Computed values

monoclinic PdSnTe4 (palladium tin telluride) (C2/m, #12) by LDA => density of states within about 0.2 eV of the Fermi level 0.353 states/eV per atom
orthorhombic TaNbN2 (tantalum niobium nitride) (Pmm2, #25) by r2SCAN-L (remark: doubtful: it includes the strain energy of another functional's geometry) => formation energy -1.26 eV per atom
orthorhombic FrPdO2 (francium palladium oxide) (Cmcm, #63) by PBEsol => lowest optical phonon at the zone centre (negative if imaginary) 41.87 cm⁻¹
orthorhombic CsK3H3Br (Pmmm, #47) by PBEsol (remark: doubtful) => mean electron effective mass 0.72 electron masses